Simulation summary

O vacancy near the interface of HfO2/SiO2 on Si(001) (model 2), 0.5 Å into the Si from interface 1, the upper (001) face of Si against SiO2, total charge 0, reaction: Si-Si + H2O → Si-OH + H-Si by r2SCAN+rVV10 (remark: one path at one site in one model; not checked against measurements) -> energy of the initial state relative to the neutral site alone and H2O in the gas -0.66 eV, energy of the transition state relative to the neutral site alone and H2O in the gas 0.74 eV, energy of the final state relative to the neutral site alone and H2O in the gas -0.90 eV
non-defect Si-O bond near the interface of a-SiO2 covered by a-Al2O3, 0.4 Å into the amorphous Al2O3 from interface 1, total charge 0, reaction: Si-O + H2O → Si-OH + H-O by HSE06 (remark: one path at one site in one model; the molecule starts bonded to another atom; not checked against measurements) -> energy of the initial state relative to the neutral site alone and H2O in the gas -0.56 eV
a regular Ga-O bond near the interface of SiO2 on the polar faces of GaN, 0.0 Å into the GaN from interface 1, the Ga face, (0001), of GaN against SiO2, total charge 0, reaction: Ga-O + H2O → Ga-OH + H-O by r2SCAN+rVV10 (remark: one path at one site in one model; not checked against measurements) -> energy of the initial state relative to the neutral site alone and H2O in the gas -1.71 eV, energy of the transition state relative to the neutral site alone and H2O in the gas -1.58 eV